hybrid DFT (HSE06) predicts that TaMnCo2 in Fm-3m has a mean density of states in a window of roughly ±0.4 eV centred on E_F of 0.361 states/eV per atom, a spin polarization near E_F of 66.64 % and a highest spin moment of any atom of 3.903 μ_B.